Simulation summary

Compound & Case & Method & Remark & Bader charge of Co (ground state) [e] & Bader charge of Co (with the core hole, counting its charge) [e] & Local spin moment of Co (ground state) [μB] & Local spin moment of Co (with the core hole) [μB] \\
\hline
uncovered (0001) face of cobalt & surface Co atom (bonded to 9 Co, and to N of the adsorbate; 0.1 Å above the adsorbate-free surface's top heavy atom) beside the adsorbed product of the step NH3 → NH2* + H* (NH3 dissociates at a bond to H), adsorbed at an areal density of 1.19/nm² & r2SCAN on r2SCAN+rVV10 geometries & the product may have lower forms & 0.18 & 0.05 & 1.81 & 0.52 \\